First-principles data

compound; space group; functional; remark; result
Nd(OH)2Cl; P21/m; HSE; 4f levels left out; calculated Eg 6.45 eV
orthorhombic CuRhY; Cmcm; r²SCAN; -; "Vzz(Y) 4.61 ×10²¹ V/m²; asymmetry parameter η of the Y EFG tensor 0.85; Vzz(Rh) 9.96 ×10²¹ V/m²; asymmetry parameter η of the Rh EFG tensor 0.39; Vzz(Cu) 5.45 ×10²¹ V/m²; asymmetry parameter η of the Cu EFG tensor 0.08"